Crystal & Symmetry & Case & Theory & Result \\
\hline
Sr$_4$O$_3$F$_2$(001) slab & C2/m, No. 12 & 15.3 Å film & PET-OMat-S (machine-learned potential) & surface energy γ 0.31 J/m2 \\
Cd$_2$HgSe$_2$Te & Cm, No. 8 & - & PET-OMat-S (machine-learned potential) & cell volume per atom 32.3 Å^3/atom \\
SrAu$_2$In & R$\bar{3}$m, No. 166 & lead atom occupying an indium lattice site (PbIn), 1 in 8 & PET-MAD-S 1.6 (machine-learned potential) & substitutional energy 0.53 eV \\
PtSeTe & P-3m1 & - & LDA & N(E) within ~0.2 eV of E$_F$ 0.366 states/eV per atom \\